(101) surface of α-cristobalite SiO2 with 4.9 Q³ silanols/nm², band of the antisymmetric Ti-O stretch of O bonded to C and Ti (mixed with the O-C stretch of CH3 bonded to O; one mode per cell) at the reacting site after the step Hf-O-H* + Ti(OMe)4 → Hf-O-Ti(OMe)3* + MeOH (earlier: HfCl4 binds at O-H and loses Cl as HCl, then H2O replaces the grafted group's Cl with OH, releasing HCl (three times)), 1.6 nm² cell by PBEsol (remark: such values missed their lab check in r2SCAN+rVV10; the product may have lower forms) => ν̃_harm 639 cm-1